Calculated properties

| Crystal | Symmetry | System | Method | Remark | Result |
|---|---|---|---|---|---|
| CaCu5-type LaCu5 | P6/mmm | - | RPBE + Boltzmann transport | the same calculation in r2SCAN missed its lab check | ρ_a(373 K), phonon-limited 44.0 uOhm cm; c-axis phonon-limited resistivity at 373 K 17.7 uOhm cm; average electrical resistivity over crystal directions at 373 K, phonon scattering only 29.4 uOhm cm |
| Σ59 (7-13)[11-2] symmetric tilt grain boundary in rock-salt TiC | - | - | RPBE | not checked against measurements | work of separation into two free surfaces 2.34 J/m² |
| 4H-SiC | P63mc | H(i)-B(C) pair, 4H polytype, charge -1, spin 1/2, on the quasi-cubic site of C, about Cs symmetry, nucleus: C with 4 Si at 1.87 to 1.89 Å, 3.44 Å from the atom with the most spin | r2SCAN on HSE06 geometries | this charge is never the stable one; in a test radical the isotropic part was over 25% off the all-electron value | isotropic ¹³C hyperfine coupling constant 34.1 MHz; dipolar ¹³C hyperfine coupling constant T (A∥ = a_iso + 2T) 2.27 MHz |
| methylated amorphous SiO2 with 2.8 × 10¹⁴ Si-CH3/cm² and 1.4 × 10¹⁴ OH/cm² (SiOCH model) | - | H2O adsorbed on a full inhibitor layer of bis(dimethylamino)dimethylsilane (bound by SiMe2(NMe2)2 + H* → SiC4H12N* + C2H7N; 0.7 per nm²), cell footprint 1.45 nm² | r2SCAN+rVV10 | one patch of a glass that a learned potential made; the slab may have a lower form | Δμ_z of the cell on adsorption, with z along the outward normal and positive meaning positive end outward -0.24 e Å; vibrational zero-point term in the adsorption energy 0.07 eV; ΔS_ads (harmonic, 250 °C, 1 bar) -115 J/(mol K) |
| the gas-phase dissociation SeH(SiMe3) → Se(SiMe3) + H | - | - | r2SCAN-D4//ωB97X-D3(BJ) | not checked against measurements | BDE(0 K) 3.24 eV |
| gas-phase dissociation Mo(NtBu)2Me⁻ → Mo(NtBu)Me⁻ + NtBu | - | - | ωB97M-V//ωB97X-D3(BJ) | not checked against measurements; a ground state's spin is unsure | ΔE of dissociation at 0 K 4.97 eV |
| (111)-oriented Si slab terminated with one H per top atom and then given 2.6 Cl-for-H substitutions per nm² | - | recoil ejection of Cl from the surface, individual trajectory of chlorine recoiling perpendicularly outward from the very top of the slab, initial kinetic energy 4.929 eV, 1 Cl–Si bond to the surface, 0 K, 1.15 nm² cell | r2SCAN molecular dynamics | - | kinetic energy of Cl along the surface normal at t = 10.27 fs 3.96 eV; kinetic energy of Cl along the surface normal at t = 22.81 fs 2.63 eV; kinetic energy of Cl along the surface normal at t = 38.21 fs 1.59 eV; kinetic energy of Cl along the surface normal at t = 55.81 fs 0.97 eV; kinetic energy of Cl along the surface normal at t = 80.01 fs 0.67 eV |
| amorphous mixed oxide of indium, gallium and zinc in the atomic proportions 4:1:1 | - | O atom (bonded to 3 In and 1 Zn; 3.95 Å from the defect) at an O vacancy holding one H (charge -1; as H on metal; the missing O was bonded to 3 In and 1 Ga; nearest metals In at 1.6 Å, In at 1.7 Å, In at 2.5 Å, In at 3.3 Å and In at 3.4 Å) | DFT (r2SCAN) | such values missed their lab check; a learned potential made the glass; it may ionize in a larger cell; metals trap two of the electrons, and in HSE06 such forms are almost never as stable as charge +1 | C_Q(¹⁷O) 3.07 MHz; electric field gradient asymmetry parameter 0.49 |
| the gas-phase reaction BHBr2 → BBr + HBr | - | - | RPBE//PBE0-D3(BJ) | not checked against measurements | enthalpy change for the reaction at 298 K 324.9 kJ mol⁻¹ |
| amorphous In-Ga-Zn oxide (In:Ga:Zn = 2:2:1) | - | O atom (bonded to 2 Ga and 1 Zn at 1.81 to 1.93 Å), defect-free, quenched sample 1 | DFT (r2SCAN) | such values missed their lab check; a learned potential made the glass | C_Q(¹⁷O) 5.76 MHz; electric field gradient asymmetry parameter 0.59 |
| amorphous mixed oxide of indium, gallium and zinc in the atomic proportions 2:1:1 | - | O atom (bonded to 2 In and 2 Ga at 1.88 to 2.47 Å), non-defective cell, melt-quench realization 3 | HSE06 on r2SCAN geometries | such values missed their lab check; a learned potential made the glass | C_Q(¹⁷O) -2.52 MHz |
| the reaction C2H5* → C2H4* + H* on Al-terminated RuAl(100) precovered with 9.3 Al per nm² | - | 1.07 nm² cell | rev-vdW-DF2 | this method missed its lab check on clean surfaces' barriers | barrier height from the adsorbed reactant to the transition state 1.55 eV; reverse E_a relative to isolated adsorbed products 1.12 eV; TS energy shift, covered minus clean surface, gas-referenced 0.45 eV |
| unsupported 4-cation-layer ZrO2 (112) slab cleaved from the tetragonal P42/nmc phase | - | indices in the a, b, c = 3.6, 3.6, 5.2 Å setting, adsorbate-free | PBEsol on r2SCAN+rVV10 geometries | not checked against measurements; the film left that phase as it relaxed, and what it became depends on the search | surface excess energy per unit area relative to the parent crystal, averaged over both sides 1.292 J/m²; ΔE_tot w.r.t. the bulk P21/c phase 824.2 meV per cation; abs. face-to-face vacuum-level offset 0.00 eV |
| 2×1-reconstructed Si0.5Ge0.5(100) surface, one F per dimer atom | - | etch step F(g) → F (on its neighbour Ge), with none of the surface's bonds parted (the first reaction of F• near the Ge-Ge back bond of (*Ge)GeF3; once the site has reacted with 2 F2), simulation cell with a 1.22 nm² cross-section parallel to the surface | rev-vdW-DF2//r2SCAN+rVV10 | r2SCAN+rVV10 missed its lab check on barriers; a barrierless path may exist; a lower path may exist; another bond may react more easily; its electronic state is in doubt; one random arrangement of the alloy; semilocal DFT tends to lower or remove radicals' barriers; the etchant has already bound at the start; the product is barely a minimum; the saddle covers only part of the step; the saddle may be that of another motion | transition-state energy relative to the final state, E_TS − E_FS -0.02 eV |
| amorphous In-Ga-Zn oxide (In:Ga:Zn = 3:1:1) | - | O atom (bonded to 2 In and 1 Ga; 3.68 Å from the defect) at interstitial H (charge +1; as a hydroxyl; nearest metals In at 2.5 Å, Ga at 2.6 Å, In at 2.7 Å, In at 2.7 Å and In at 2.8 Å) | DFT (r2SCAN) | not checked against measurements; a learned potential made the glass; without the cell's charged background, about 0.2 eV higher per unit of positive charge; with the core hole its sign may differ | initial-state ΔBE(O 1s) vs. the O mean in the defect-free film -0.10 eV; defect-induced initial-state shift in the O 1s binding energy of the same atom 0.11 eV |
| the gas-phase reaction SiI3OCH3 → SiIOCH3 + I2 | - | - | ωB97M(2)//PBE0-D3(BJ) | not checked against measurements | enthalpy change for the reaction at 298 K 276.8 kJ mol⁻¹ |